Calculations on Nb7 Zn6 (R3̄m) with r²SCAN yield an electronic DOS at the Fermi energy of 0.39 per eV per atom.
With r²SCAN, we obtain for Ge2 Ho2 Rh1 (C2/m) an electronic DOS at the Fermi energy of 0.39 per eV per atom.
With r²SCAN, we obtain for Ca2 Ir1 Sr1 (Cmcm) an electronic DOS at the Fermi energy of 0.55 per eV per atom.
Calculations on Sr2Cu4InSn3 (P-4m2) with r²SCAN yield an electronic DOS at the Fermi energy of 0.40 per eV per atom.
Calculations on LaMnSi (P4/nmm) with r²SCAN yield an electronic DOS at the Fermi energy of 0.32 per eV per atom.
Calculations on Al4 Au1 Pt1 Sr2 (Amm2) with r²SCAN yield an electronic DOS at the Fermi energy of 0.43 per eV per atom.
With r²SCAN, we obtain for Cu4 Pd1 Y1 (P6̄m2) an electronic DOS at the Fermi energy of 0.53 per eV per atom.
Calculations on Ca4AuIn (C2/c) with r²SCAN yield an electronic DOS at the Fermi energy of 0.70 per eV per atom.
With r2SCAN+U, we obtain for Ba4 Bi3 Cu1 O12 (I4/mmm) an electronic DOS at the Fermi energy of 0.060 per eV per atom.
With r²SCAN, we obtain for Ge2 Ir1 La1 Mg1 (I4̄m2) an electronic DOS at the Fermi energy of 0.37 per eV per atom.
Calculations on LaCu6Zn6 (Immm) with r²SCAN yield an electronic DOS at the Fermi energy of 0.42 per eV per atom.
With r²SCAN, we obtain for Co3 Mg2 P1 (R3̄m) an electronic DOS at the Fermi energy of 0.30 per eV per atom.
With r²SCAN, we obtain for Pd10 Sr1 Y1 (Pmmm) an electronic DOS at the Fermi energy of 0.95 per eV per atom.
Calculations on L21 Fe₂MnGe with r²SCAN yield an electronic DOS at the Fermi energy of 0.58 per eV per atom.
With r²SCAN, we obtain for Hf1 In2 (Cmcm) an electronic DOS at the Fermi energy of 0.58 per eV per atom.
Calculations on Mn1 Rh4 Ti1 Zn2 (P4/mmm) with r²SCAN yield an electronic DOS at the Fermi energy of 0.46 per eV per atom.
With r²SCAN, we obtain for Ag1 Nb1 Se2 (P6₃/mmc) an electronic DOS at the Fermi energy of 0.15 per eV per atom.
With r²SCAN, we obtain for Ta3 V2 W3 (Immm) an electronic DOS at the Fermi energy of 0.79 per eV per atom.
Calculations on Ca3 Mg3 Sr2 (Immm) with r²SCAN yield an electronic DOS at the Fermi energy of 0.73 per eV per atom.
With r²SCAN, we obtain for Au4 Ga4 Sc3 (Immm) an electronic DOS at the Fermi energy of 0.42 per eV per atom.
With r²SCAN, we obtain for Nb5Cu4Ge4 (I4/m) an electronic DOS at the Fermi energy of 0.29 per eV per atom.
Calculations on SrRh2GeSi (P4/nmm) with r²SCAN yield an electronic DOS at the Fermi energy of 0.44 per eV per atom.
With r²SCAN, we obtain for Pt4 Rh5 (I4/mmm) an electronic DOS at the Fermi energy of 1.64 per eV per atom.
With r²SCAN, we obtain for VCu6Zn5 (Cmmm) an electronic DOS at the Fermi energy of 0.28 per eV per atom.
With r²SCAN, we obtain for Ag1 Pt1 Sn2 (P3̄m1) an electronic DOS at the Fermi energy of 0.36 per eV per atom.
Calculations on F5 Hg2 Si1 (Cm) with r2SCAN+rVV10 yield an electronic DOS at the Fermi energy of 0.047 per eV per atom.
With r²SCAN, we obtain for Al8 Sr3 (Immm) an electronic DOS at the Fermi energy of 0.41 per eV per atom.
Calculations on YPt6B2 (P6/mmm) with r²SCAN yield an electronic DOS at the Fermi energy of 0.31 per eV per atom.
With r²SCAN, we obtain for In4 Pd2 Sr1 (Pnma) an electronic DOS at the Fermi energy of 0.39 per eV per atom.
Calculations on Ti2 V11 (R3̄m) with r²SCAN yield an electronic DOS at the Fermi energy of 1.06 per eV per atom.
Calculations on Zr12AuIn3 (P4/mmm) with r²SCAN yield an electronic DOS at the Fermi energy of 0.90 per eV per atom.
With r²SCAN, we obtain for Al4 In1 La5 (P4/mmm) an electronic DOS at the Fermi energy of 0.30 per eV per atom.